{"compound": "orthorhombic perovskite lanthanum gallium oxide", "system": "point defect V_Ga[0], Ga-rich", "method": "r2SCAN meta-GGA", "formation energy [eV]": 9.08}
{"compound": "V2IrB2", "space_group": "Pnnm", "system": "neutral B vacancy, site 4g at 0.38 0.27 0, B-rich", "method": "r2SCAN meta-GGA", "formation energy [eV]": 1.69}